With r2SCAN+rVV10, we obtain for an AgInS₂(101) (I4̄2d)/AgInSe₂(101) (I4̄2d) stack a work of separation of 0.99 J/m², a shortest distance across of 2.51 Å and an interface dipole of 0.25 eV.
With r2SCAN+rVV10, we obtain for a SiC(110) (F4̄3m)/RuSb₂(110) (Pnnm) stack a work of separation of 1.98 J/m², a shortest distance across of 2.23 Å and an interface dipole of 0.77 eV.
With r2SCAN+rVV10, we obtain for an OsAs₂(101) (Pnnm)/Ag₃PO₄(100) (P4̄3n) stack a work of separation of 1.77 J/m², a shortest distance across of 2.00 Å and an interface dipole of -0.01 eV.
Calculations on a TaB(001) (Cmcm)/InGaSb₂(100) (P4̄m2) [zincblende (110)] stack with r2SCAN+rVV10 (remark: this method failed a lab check: work of separation) yield a work of separation of 1.99 J/m².
Calculations on Ir(111) on Ta2O5(110) (B-type pentoxide structure) with r2SCAN+rVV10 (remark: this method failed a lab check: a work of adhesion's change between two substrates) yield a work of separation of 1.39 J/m², a work of adhesion (at most twice the metal's surface energy) of 1.39 J/m² and a contact angle of 121 degrees.
Calculations on ThH2-structured Pt₂Si(112) with a Ni(001) overlayer with r2SCAN+rVV10 (remark: this method failed its lab check) yield a work of separation of 3.78 J/m², a work of adhesion (at most twice the metal's surface energy) of 3.78 J/m² and a contact angle of 73 degrees.
With r2SCAN+rVV10, we obtain for HfO₂(210) (polar orthorhombic hafnia type) with a Rh(111) overlayer (remark: this method failed a lab check: a work of adhesion's change between two substrates) a work of separation of 1.46 J/m², a work of adhesion (at most twice the metal's surface energy) of 1.46 J/m² and a contact angle of 117 degrees.
Calculations on a SnO₂(100) (P4₂/mnm)/ZnS(110) (F4̄3m) stack with r2SCAN+rVV10 yield a work of separation of 0.43 J/m², a shortest distance across of 1.93 Å and an interface dipole of 0.53 eV.
With r2SCAN+rVV10, we obtain for a PtP₂(110) (Pa3̄)/InSb(110) (F4̄3m) stack a work of separation of 1.25 J/m², a shortest distance across of 2.53 Å and an interface dipole of 0.96 eV.
With r2SCAN+rVV10, we obtain for a TiSi₂(111) (Fddd)/V₅Si₃(100) (I4/mcm) stack a work of separation of 4.16 J/m², a shortest distance across of 2.35 Å and a contact potential of 0.81 eV.
With r2SCAN+rVV10, we obtain for a SrPd₅(0001) (P6/mmm)/Al₂Ge₂O₇(111̄) (C2/c) stack (remark: this method failed a lab check: work of separation) a work of separation of 1.39 J/m².
Calculations on a ScAs(100) (Fm3̄m)/MoSe₂(0001) (P6₃/mmc) stack with r2SCAN+rVV10 (remark: this method failed a lab check: work of separation) yield a work of separation of 0.37 J/m².
Calculations on a NiGe(101) (Pnma)/CaF₂(111) (Fm3̄m) stack with r2SCAN+rVV10 (remark: this method failed a lab check: work of separation) yield a work of separation of 0.33 J/m².
Calculations on a Ti₅Si₃(101̄0) (P6₃/mcm)/HfZrO₄(001) (P2₁) [ferroelectric hafnia (100)] stack with r2SCAN+rVV10 (remark: this method failed a lab check: work of separation) yield a work of separation of 2.72 J/m².
With r2SCAN+rVV10, we obtain for TiSi-terminated Mn5Si3-structured Ti₅Si₃(101̄1) with a Cu(111) overlayer a work of separation of 2.94 J/m², a work of adhesion (at most twice the metal's surface energy) of 2.94 J/m², a contact angle of 54 degrees and a spacing of 1.70 Å.
Calculations on a BN(0001) (P6₃/mmc)/ZnS(110) (F4̄3m) stack with r2SCAN+rVV10 yield a work of separation of 0.26 J/m², a shortest distance across of 3.30 Å and an interface dipole of -0.21 eV.